{"compound": "Sn2Si3C2Ge3", "space_group": "R3m, #160", "system": "-1.2% biaxial strain in the (0001) plane", "method": "PBEsol", "mean atomic volume [A^3/atom]": 18.7}
{"compound": "Sc3TaO7", "space_group": "C222_1, #20", "system": "+2% biaxial strain in the (001) plane", "method": "PBE", "remark": "doubtful", "harmonic mean of the directional hole effective masses [m_0]": 1.584}
{"compound": "CsMnCl3", "space_group": "R3m, #160", "method": "B3LYP", "magnetic moment [μB per atom]": 0.33}
{"compound": "Hf2NbN3", "space_group": "I4/mmm, #139", "system": "+2.4% uniaxial strain along [001]", "method": "r2SCAN", "mean atomic volume [A^3/atom]": 11.5}
{"compound": "TiTaN", "space_group": "Cmmm, #65", "system": "+3.6% shear strain between [100] and [001]", "method": "PBE", "⟨dNN⟩ [Å]": 2.077, "shortest Ta–neighbor distance in the first coordination shell [Å]": 2.092, "longest Ta–X distance (X = first-shell neighbor) [Å]": 2.170}
{"compound": "MgNb3", "space_group": "Pm-3n, #223", "method": "PET-OMAD-S (machine-learned potential)", "mean atomic volume [A^3/atom]": 17.7}
{"compound": "FeBiI", "space_group": "Pmn21", "method": "r2SCAN", "remark": "doubtful: the average over energy may be far from the value at the Fermi level itself, and can even change the other way", "mean density of states in a window of roughly ±0.2 eV centred on EF [states/eV per atom]": 0.422, "spin polarization ratio near the Fermi energy [%]": -11.70}
{"compound": "CsRbAgBiCl6", "space_group": "F-43m", "method": "TPSS", "electron band mass [m_0]": 0.38}
{"compound": "A-type Y2O3", "space_group": "P-3m1", "system": "at 5 GPa", "measured": "Y2O3 (Ia-3): static permittivity 15 (gate dielectric)", "method": "PBE", "static dielectric constant κ": 18.7}
{"compound": "Fe5Co3Pt2", "space_group": "P4/mmm, #123", "method": "PBEsol", "a [Å]": 2.730, "c lattice constant [Å]": 16.05, "density ρ [g/cc]": 11.75, "⟨dNN⟩ [Å]": 2.485}
{"compound": "GeSSe", "system": "freestanding sheet", "method": "PBE", "lowest optical phonon frequency at Γ (imaginary shown as negative) [cm^-1]": 126.2}
{"compound": "CsTlBr3", "space_group": "Pm-3m", "method": "SevenNet-0 (machine-learned potential)", "bulk modulus B0 [GPa]": 17}
{"compound": "TiS2", "space_group": "P-3m1, #164", "system": "+3% biaxial strain in the (0001) plane", "method": "PBEsol", "Fermi-surface average of vF [10⁵ m/s]": 2.801}
{"compound": "GaAlSb2", "space_group": "R3m, #160", "method": "HSE06@PBE", "computed electronic band gap [eV]": 1.07}
{"compound": "ScPbPBr2", "space_group": "P-6m2, #187", "system": "on the lattice of ScPbPI2", "method": "LDA", "harmonic mean of the directional hole effective masses [m_0]": 1.270}
{"compound": "Nb2O5", "space_group": "Pbam, #55", "system": "+1% uniaxial strain along [010]", "measured": "unstrained Nb2O5 (amorphous): static permittivity 40", "method": "PBEsol", "static dielectric constant κ": 19.2}
{"compound": "Nb3Ta3PtAl", "space_group": "R3", "method": "SevenNet-l3i5 (machine-learned potential)", "bulk modulus B0 [GPa]": 192}
{"compound": "CdZn2S3", "space_group": "R3, #146", "system": "+1% biaxial strain in the (0001) plane", "method": "PBE", "strain energy [meV/atom]": 1.342, "mean in-plane stress σ∥ (positive = tensile) [GPa]": 1.148}
{"compound": "rock salt ScP", "method": "PBE", "bulk modulus B0 [GPa]": 98}
{"compound": "RuFeAl2", "space_group": "P4/mmm", "system": "at 6 GPa", "method": "PBE", "remark": "doubtful", "magnetic moment [μB per atom]": 0.21}
{"compound": "Sn3C2Ge", "space_group": "I-4m2", "method": "PET-MAD-S 1.6 (machine-learned potential)", "bulk modulus B0 [GPa]": 95}
{"compound": "AuInSn3", "space_group": "Cc, #9", "system": "-0.5% biaxial strain in the (100) plane", "method": "r2SCAN", "mean density of states in a window of roughly ±0.2 eV centred on EF [states/eV per atom]": 0.391}
{"compound": "ScBa2Ni3O7", "space_group": "Pmmm, #47", "system": "at 8 GPa", "method": "PBEsol", "mean atomic volume [A^3/atom]": 11.6}
{"compound": "Hf3Mo3C2N4", "space_group": "P-3m1", "method": "vdW-DF-C09", "mean density of states in a window of roughly ±0.4 eV centred on EF [states/eV per atom]": 0.447}